Computed values

With rev-vdW-DF2, we obtain for rhombohedral BiGaCd6 [No. 166] a DOS within ~0.2 eV of E_F of 0.394 states/eV per atom. With PBEsol, we obtain for hexagonal dicobalt silicide [No. 194] a DOS within ~0.2 eV of E_F of 0.849 states/eV per atom. Calculations on GeSe [P63/mmc] with r2SCAN+rVV10 yield a DOS within ~0.2 eV of E_F of 0.100 states/eV per atom. Calculations on B1 silver monofluoride (uniaxially strained by -1.2% along [001]) with revPBE (remark: doubtful) yield a DOS within ~0.2 eV of E_F of 0.162 states/eV per atom. With PBE, we obtain for orthorhombic Al4TiNi2Co [No. 47] a DOS within ~0.2 eV of E_F of 0.694 states/eV per atom. Calculations on orthorhombic CuPt3 [No. 47] (at 2.5 GPa) with PBEsol yield a DOS within ~0.2 eV of E_F of 1.381 states/eV per atom. With PBE, we obtain for HfAl [P-6m2] (+1% uniaxial strain along [1-100]) a DOS within ~0.2 eV of E_F of 1.112 states/eV per atom, an average electron speed at the Fermi level of 3.725 10⁵ m/s, an energy relative to the unstrained structure of 0.375 meV per atom and a uniaxial stress σ (positive in tension) of 0.770 GPa. With rev-vdW-DF2, we obtain for orthorhombic WTa [No. 65] a DOS within ~0.2 eV of E_F of 0.731 states/eV per atom, an average electron speed at the Fermi level of 6.479 10⁵ m/s, an isotropic shear modulus μ (Hill approximation) of 80.97 GPa, a Young's modulus E in the Hill approximation of 219.3 GPa, a Poisson's ratio (Hill) of 0.354 and a longitudinal sound velocity v_l (polycrystalline) of 4.453 km s⁻¹. With r²SCAN, we obtain for Sn5Ge4Si [Cm] (+3% uniaxial strain along [010], other dimensions held) a DOS within ~0.2 eV of E_F of 0.047 states/eV per atom, an energy relative to the unstrained structure of 7.723 meV per atom and a uniaxial stress σ (positive in tension) of 2.949 GPa. With PBEsol, we obtain for monoclinic PtTiTe4 [No. 10] (at 6 GPa) a DOS within ~0.2 eV of E_F of 0.585 states/eV per atom and a largest on-site spin moment of 0.000 μB. With PBEsol, we obtain for a nanosheet of NiCoO4 a DOS within ~0.2 eV of E_F of 0.431 states/eV per atom, an electron spin polarization in an energy window around E_F of -93.01 % and a largest on-site spin moment of 0.720 μB. Calculations on orthorhombic trisilver arsenide [No. 25] with rev-vdW-DF2 yield a DOS within ~0.2 eV of E_F of 0.316 states/eV per atom and an average electron speed at the Fermi level of 7.159 10⁵ m/s. With PBEsol, we obtain for tetragonal AlFeBi2O6 [No. 123] (at 4.5 GPa) a DOS within ~0.2 eV of E_F of 0.294 states/eV per atom and an electron spin polarization in an energy window around E_F of -59.12 %. Calculations on rhombohedral AgW3 [No. 166] with LDA (VWN) yield a DOS within ~0.2 eV of E_F of 0.580 states/eV per atom and an average electron speed at the Fermi level of 4.832 10⁵ m/s. Calculations on Ni2GeSi [Pmc21] (+2.4% biaxial strain in the (001) plane, other dimensions held) with rev-vdW-DF2 yield a DOS within ~0.2 eV of E_F of 0.335 states/eV per atom, an energy relative to the unstrained structure of 12.63 meV per atom and an average in-plane normal stress (+ tensile, − compressive) of 6.602 GPa. With r²SCAN, we obtain for CoNiAu2Sn4 [C2/m] (-1.5% biaxial strain in the (001) plane) a DOS within ~0.2 eV of E_F of 0.457 states/eV per atom, an energy relative to the unstrained structure of 4.233 meV per atom and an average in-plane normal stress (+ tensile, − compressive) of -2.313 GPa. With SCAN, we obtain for hexagonal AgBGe [No. 194] a DOS within ~0.2 eV of E_F of 0.139 states/eV per atom. Calculations on L10 NiCu (uniaxially strained by +2% along [100]) with PBEsol (remark: doubtful) yield a DOS within ~0.2 eV of E_F of 1.176 states/eV per atom. Calculations on monoclinic Bi2Ga2CaBa [No. 10] (uniaxially strained by -1.2% along [100]) with PBEsol yield a DOS within ~0.2 eV of E_F of 0.355 states/eV per atom, an energy relative to the unstrained structure of 0.622 meV per atom and a uniaxial stress σ (positive in tension) of -0.463 GPa. With PBE, we obtain for Mn2SSe [P3m1] (remark: doubtful) a DOS within ~0.2 eV of E_F of 0.356 states/eV per atom and an electron spin polarization in an energy window around E_F of -38.70 %. With PBEsol, we obtain for TiAu4 [I4/m] (remark: doubtful) a DOS within ~0.2 eV of E_F of 0.498 states/eV per atom. Calculations on HfNbO4 [R-3m] with PBEsol yield a DOS within ~0.2 eV of E_F of 0.995 states/eV per atom. Calculations on trigonal GeSi4C4Sn [No. 156] ((11-20)-plane biaxial strain: +1.6%) with GFN1-xTB (tight binding) yield a DOS within ~0.2 eV of E_F of 0.106 states/eV per atom, an energy relative to the unstrained structure of 7.247 meV per atom and an average in-plane normal stress (+ tensile, − compressive) of 5.158 GPa. Calculations on cubic TaGe [No. 216] with WC yield a DOS within ~0.2 eV of E_F of 0.813 states/eV per atom and an average electron speed at the Fermi level of 3.882 10⁵ m/s.